Computed values

Crystal & Symmetry & Functional & Result \\
\hline
TiFeCoGe & F-43m & r²SCAN & Ti 3d orbital occupancy per atom 3.0; occupied Ti 3d band centre relative to EF -2.58 eV; Fe 3d orbital occupancy per atom 7.0; occupied Fe 3d band centre relative to EF -1.95 eV; Co 3d orbital occupancy per atom 7.9; occupied Co 3d band centre relative to EF -2.46 eV \\
monoclinic Au₄AlSn & No. 12 & r²SCAN & electric field gradient Vzz at Al -2.81 ×10²¹ V/m²; EFG asymmetry parameter η at the Al site 0.16; absolute value of eQV_zz/h at the aluminum nucleus 9.95 MHz; highest zero-field quadrupole resonance frequency of the Al nuclei 2.97 MHz; electric field gradient Vzz at Sn -12.1 ×10²¹ V/m²; EFG asymmetry parameter η at the Sn site 0.66 \\
NASICON-type BaTi₄(PO₄)₆ & - & r²SCAN & rigidity modulus 56.6 GPa; modulus of elasticity 134 GPa; negative ratio of transverse to axial strain 0.18; calculated density 3.23 g/cc; bulk modulus B 63.6 GPa; universal anisotropic index 0.68 \\
orthorhombic Zr₃Co₂Zn₉ & No. 71 & r²SCAN & Zr 4d partial density of states at the Fermi level per eV per Zr atom 1.03; Co 3d partial density of states at the Fermi level per eV per Co atom 0.79; Zn 3d partial density of states at the Fermi level per eV per Zn atom 0.015 \\